Computed values

* melt-quenched amorphous InGaZnO4 (quench rate 3 K/ps), Zn atom (bonded to 4 O; 1.79 Å from the defect) at an O vacancy (charge +2; the missing O was bonded to 1 In, 1 Ga and 2 Zn; nearest metals Zn at 1.8 Å, Zn at 1.8 Å, Ga at 2.7 Å, In at 3.0 Å and Zn at 3.0 Å): r2SCAN (remark: not checked against measurements; a learned potential made the glass; includes a lasting rearrangement of the glass; without the cell's charged background, about 0.2 eV higher per unit of positive charge; with the core hole its sign may differ) initial-state contribution to the Zn 1s binding energy shift from the average over Zn atoms in the defect-free film 0.51 eV, Zn 1s binding energy shift in the initial-state approximation, relative to the same atom without the defect 0.38 eV
* amorphous In-Ga-Zn oxide (In:Ga:Zn = 1:1:4), Zn atom (bonded to 4 O; to 5 O without the defect; 2.57 Å from the defect) at an O vacancy (charge 0; the missing O was bonded to 1 In, 1 Ga and 2 Zn; nearest metals Ga at 1.6 Å, Zn at 1.7 Å, In at 2.4 Å, Zn at 2.6 Å and Zn at 3.3 Å): r2SCAN (remark: not checked against measurements; a learned potential made the glass; with the core hole its sign may differ) initial-state contribution to the Zn 1s binding energy shift from the average over Zn atoms in the defect-free film 0.11 eV, Zn 1s binding energy shift in the initial-state approximation, relative to the same atom without the defect 0.29 eV
* In-Zn-O in the amorphous phase (In:Zn at. ratio 1:3), Zn atom (bonded to 4 O; 2.46 Å from the defect) at an O vacancy (charge 0; the missing O was bonded to 1 In and 3 Zn; nearest metals Zn at 1.4 Å, Zn at 1.8 Å, In at 2.0 Å, Zn at 2.5 Å and Zn at 3.1 Å): r2SCAN (remark: not checked against measurements; a learned potential made the glass; the structure isn't a minimum in HSE06; with the core hole its sign may differ) initial-state contribution to the Zn 1s binding energy shift from the average over Zn atoms in the defect-free film -0.15 eV, Zn 1s binding energy shift in the initial-state approximation, relative to the same atom without the defect 0.17 eV